DFT results

According to r²SCAN, the (101) facet of antimony sulfoiodide in Pnma has an E_surf of 0.08 J m⁻².
According to GGA-PBEsol, the (211) facet of intermetallic TiIn in P4/mmm has an E_surf of 1.54 J m⁻².
At the r2SCAN+U level, the (001) facet of V₂SiO₄ in Imma (remark: may be polar) shows an E_surf of 1.51 J m⁻².
According to r²SCAN, the (22-41) facet of Ni₁₂Ga₇GeAs₄ in P-6m2 (without spin polarization) has an E_surf of 1.30 J m⁻².
At the r2SCAN+rVV10 level, the (11-3) facet of silver manganese gallium telluride (AgMn₂GaTe₄) in C2 (remark: may be polar) shows an E_surf of 0.49 J m⁻².
According to GGA-PBEsol, the (110) surface of Ti3Ni8Zn5 in Pm-3m (no spin) has an E_surf of 1.87 J m⁻².
According to r2SCAN+U, the (10-12) facet of manganese tantalum oxide (Mn₄Ta₂O₉) in P-3c1 has an E_surf of 0.94 J m⁻².
According to r²SCAN, the (10-10) facet of intermetallic ZrNb₃Mn₆Fe₂ in P3m1 has an E_surf of 2.28 J m⁻².
According to r²SCAN, the (10-11) facet of copper zirconium nitride (CuZr₂N₃) in P6₃/mmc has an E_surf of 1.70 J m⁻².
At the r2SCAN+rVV10 level, the (110) facet of intermetallic Mn₂NbSn in Fm-3m shows an E_surf of 1.63 J m⁻².
At the r2SCAN+rVV10 level, the (0001) facet of cesium zirconium fluoride (CsZr₃F₁₃) in R-3m shows an E_surf of 0.25 J m⁻².
According to r²SCAN, the (013) facet of intermetallic NiPd₂ in Pnma has an E_surf of 1.54 J m⁻².
According to r²SCAN, the (10-1) facet of Zn₄CoMnGe₃Te₉ in Cm has an E_surf of 0.33 J m⁻².
According to r²SCAN, the (110) facet of intermetallic Sr₃YFe₄Sn₁₂ in Pm-3n has an E_surf of 0.64 J m⁻².
At the r²SCAN level, the (100) facet of calcium rhenium oxide (Ca₂ReO₄) in Pbca shows an E_surf of 1.34 J m⁻².
According to r²SCAN, the (211) surface of Ti5Ni8Al3 in Pm-3m (no spin) has an E_surf of 2.11 J m⁻².
According to r2SCAN+rVV10, the (310) facet of SnSiSe₃ in Ibam (remark: perhaps lowered by a distortion) has an E_surf of 0.16 J m⁻².
At the r²SCAN level, the (111) facet of boron oxide in Cc shows an E_surf of 0.73 J m⁻². When B2O3 (phase not stated) is measured, the mean surface energy is 0.096 J/m² (solid).
According to r2SCAN+rVV10, the (001) facet of CaHg₃As₆O₁₈Br₂ in P-1 has an E_surf of 0.09 J m⁻².
According to r²SCAN, the (111) facet of barium scandium selenide (BaSc₂Se₄) in P2/m has an E_surf of 0.33 J m⁻².
At the r²SCAN level, the (132) facet of CdGa₂Sb₂Te in Imm2 shows an E_surf of 0.43 J m⁻².
At the r²SCAN level, the (101) facet of cesium metaborate in I4/mcm shows an E_surf of 0.22 J m⁻².
At the r2SCAN+rVV10 level, the (10-14) facet of thallium neodymium telluride (TlNdTe₂) in R-3m shows an E_surf of 0.42 J m⁻².
According to r2SCAN+rVV10, the (10-10) facet of Hg₃Cd₄Te₆I₂ in P3m1 (remark: may be polar) has an E_surf of 0.31 J m⁻².
At the r²SCAN level, the (017) facet of zirconium platinum silicide (Zr₄PtSi₄) in Amm2 shows an E_surf of 2.14 J m⁻².
At the r²SCAN level, the (001) facet of samarium molybdenum manganese germanide (Sm₂MoMn₃Ge₄) in P-4m2 shows an E_surf of 1.35 J m⁻².
According to r2SCAN+U, the (010) facet of Mo₂NF₃ in Amm2 has an E_surf of 0.31 J m⁻².
At the r²SCAN level, the (132) facet of molybdenum manganese carbide (MoMn₂C₂) in Cmcm (remark: perhaps lowered by a distortion) shows an E_surf of 1.96 J m⁻².
According to GGA-PBEsol, the (210) facet of cobalt palladium sulfide (Co₂Pd₁₄S₇) in Fmm2 has an E_surf of 1.20 J m⁻².
According to r2SCAN+rVV10, the (110) facet of Y₈CoRhPd₆Sb₈ in F-43m has an E_surf of 1.42 J m⁻².
At the r²SCAN level, the (01-12) facet of intermetallic Sr₂NiPd₃ in R-3m (without spin polarization) shows an E_surf of 1.02 J m⁻².
At the r2SCAN+rVV10 level, the (-111) facet of Co₃Mn₄SiO₁₃(OH)₃ in P1 (remark: may be polar) shows an E_surf of 1.39 J m⁻².